Q: What does PBEsol give for RbMgTlF4 (I4mm)?
A: The static dielectric constant κ is 16.

Task: estimate the r²SCAN result for Ga2KF7 (Cmmm, No. 65).
Answer: static dielectric constant κ 14

Task: estimate the PBEsol result for ScTlCl2F4 (C2/m, No. 12).
Answer: static dielectric constant κ 10

Q: What does r²SCAN give for Li2RbCs3P2 (Pm, No. 6) (uniaxially strained by -3% along [100])?
A: The static dielectric constant κ is 14.

Q: What does PBEsol give for Cd4ZnBeS6 (Cm, No. 8)?
A: The static dielectric constant κ is 9.

Task: estimate the r²SCAN+D3(BJ)-ATM result for TlLiCs2Cl6 (Fm-3m, No. 225).
Answer: static dielectric constant κ 12

Q: What does r²SCAN give for InKS (P2_1/m, No. 11) ((001) in-plane biaxial strain of +2%)?
A: The static dielectric constant κ is 13.

Q: What does r²SCAN give for LiNa3Cs2F6 (C2, No. 5)?
A: The static dielectric constant κ is 9.

Q: What does r²SCAN give for PbRaSeO6 (P312, No. 149) (constrained to the RaPbTeO6 lattice)?
A: The static dielectric constant κ is 14.

Q: What does PBEsol give for AlGa2PAs2 (P3m1, No. 156) (remark: doubtful)?
A: The static dielectric constant κ is 14.

Task: estimate the PBEsol result for Na4Br2IClF4 (Amm2, No. 38).
Answer: static dielectric constant κ 6

Task: estimate the r²SCAN result for TaBi2NaO6 (R3, No. 146) ((10-10) in-plane biaxial strain of -3%).
Answer: static dielectric constant κ 29

Task: estimate the PBEsol result for YAcNa2Te3S (Pm, No. 6).
Answer: static dielectric constant κ 15

Q: What does PBEsol give for Ca2NaPO (P4/mmm, No. 123) (remark: doubtful)?
A: The static dielectric constant κ is 28.

Q: What does PBEsol give for AlHI (Immm) (remark: doubtful)?
A: The static dielectric constant κ is 43.

Q: What does PBEsol give for In2ZnZrN4 (Pm) (remark: doubtful)?
A: The static dielectric constant κ is 14.